Calculated properties

Calculations on hexagonal Co2Sn3 (0001) (space group #194) (6.3 Å film) with optB88-vdW yield a work function Φ of 4.10 eV.
Calculations on a slab cut parallel to the (100) plane of TiNb2Ga2 (about 14 Å thick (on the ordered crystal's own axes)) with SCAN+rVV10 (remark: doubtful: the cells may be in different spin or electronic states, so their differences needn't come from the stated change) yield a work function Φ of 4.03 eV.
Calculations on trigonal PtCu2 (11-20) (space group #164) (5.3 Å film) with r2SCAN+SOC yield a work function Φ of 4.71 eV.
With hybrid DFT (HSE06), we obtain for a slab cut parallel to the (110) plane of TiPt (about 8 Å thick) a work function Φ of 4.35 eV.